Calculated properties

## bare Cu(111) versus 4H-SiC(0001), with one H on each top Si atom, initial uptake of tetrakis(tert-butoxo)hafnium with no inhibitor, under 10 Pa of precursor
transition-state theory on rev-vdW-DF2//r²SCAN+rVV10 (no better than guessing on published processes) results
remark: this method missed its lab check on sticking probabilities; first steps on ideal surfaces, not a film's selectivity; this approach missed its lab check on selectivity; uptake on H-terminated SiC is rough
log10 of the uptake rate on Cu(111) over that on H-terminated SiC (150 °C): 25.0